First-principles data

Calculations on ZnSnAsSb [I212121] with DFT (PBEsol) yield a lowest Γ-point phonon frequency excluding acoustic modes (imaginary reported as negative) of 49.24 1/cm, a direction-averaged lattice contribution to the thermal conductivity at 300 K of 9.020 W/(m K) and an average κ_L at 300 K (isotopically pure) of 9.184 W/(m K).
Calculations on hcp Ru [P63/mmc] with GFN1-xTB (tight binding) yield a lowest Γ-point phonon frequency excluding acoustic modes (imaginary reported as negative) of 158.2 1/cm.
With PET-MAD-S 1.6 (machine-learned potential), we obtain for Mg5S2Se3 [Imm2] a lowest Γ-point phonon frequency excluding acoustic modes (imaginary reported as negative) of 55.84 1/cm.
With r2SCAN meta-GGA, we obtain for the cesium bismuth fluoride CsBi2F7 [Cmmm] a lowest Γ-point phonon frequency excluding acoustic modes (imaginary reported as negative) of -71.82 1/cm, an ε_∞ (isotropic average) of 2.729 and a n_avg (long-wavelength limit, mean over directions) of 1.652.
With DFT (PBEsol), we obtain for the tantalum tungsten oxide TaWO4 [P-421m] a lowest Γ-point phonon frequency excluding acoustic modes (imaginary reported as negative) of 108.9 1/cm, a basal-plane ρ_e-ph at 300 K of 64.90 uOhm cm, a phonon-limited electrical resistivity ρ_c at 300 K of 155.1 uOhm cm, an electron-phonon coupling parameter of 0.946 and a 300 K electron mean free path of 3.092 nm.
With HISS, we obtain for Cu2InGaS4 [I-4] (+5.4% shear strain between [001] and [110]) a lowest Γ-point phonon frequency excluding acoustic modes (imaginary reported as negative) of 78.23 1/cm.
Calculations on Rb2TeCl4I2 [I4/m] with r2SCAN meta-GGA yield a lowest Γ-point phonon frequency excluding acoustic modes (imaginary reported as negative) of 30.88 1/cm, an ε_∞ (isotropic average) of 3.551, a n_avg (long-wavelength limit, mean over directions) of 1.884 and a birefringence Δn (n_e − n_o) of 0.270.
Calculations on the tungsten titanium molybdenum selenide W2TiMoSe8 [Pmm2] ([010]–[100] shear strain: +0.75%) with GFN1-xTB (tight binding) (remark: doubtful: it relaxed to a cell whose proportions differ from the given one's by over 8%) yield a lowest Γ-point phonon frequency excluding acoustic modes (imaginary reported as negative) of 15.66 1/cm.
Calculations on the indium gallium antimonide InGa4Sb5 [R3m] (P = 6 GPa) with DFT (PBEsol) yield a lowest Γ-point phonon frequency excluding acoustic modes (imaginary reported as negative) of 18.88 1/cm.
With SevenNet-l3i5 (machine-learned potential), we obtain for the W-Mo-Ir-Co compound WMoIrCo [Pmmm] a lowest Γ-point phonon frequency excluding acoustic modes (imaginary reported as negative) of 38.44 1/cm.
With r2SCAN meta-GGA, we obtain for MgIn2SiN4 [I-42m] a lowest Γ-point phonon frequency excluding acoustic modes (imaginary reported as negative) of 147.5 1/cm, an ε_∞ (isotropic average) of 5.495 and a n_avg (long-wavelength limit, mean over directions) of 2.344.
With DFT (PBEsol), we obtain for the magnesium telluride MgTe [F-43m] ((001) plane strained biaxially by +2.4%) a lowest Γ-point phonon frequency excluding acoustic modes (imaginary reported as negative) of 229.0 1/cm, an ε_∞ (isotropic average) of 5.669, a n_avg (long-wavelength limit, mean over directions) of 2.381 and a birefringence Δn (n_e − n_o) of -0.021.
Calculations on RbCrS2 [R3m] (+2% biaxial strain in the (10-10) plane) with r2SCAN meta-GGA yield a lowest Γ-point phonon frequency excluding acoustic modes (imaginary reported as negative) of 77.14 1/cm.
Calculations on MoSiGe [P3212] (+0.75% biaxial strain in the (0001) plane) with r2SCAN meta-GGA yield a lowest Γ-point phonon frequency excluding acoustic modes (imaginary reported as negative) of 152.1 1/cm.
With DFT (PBEsol), we obtain for CdZn4Se3Te2 [R3m] a lowest Γ-point phonon frequency excluding acoustic modes (imaginary reported as negative) of 24.85 1/cm.
Calculations on the Hf-Cr compound Hf5Cr [Cmmm] with HSE12s yield a lowest Γ-point phonon frequency excluding acoustic modes (imaginary reported as negative) of 28.42 1/cm.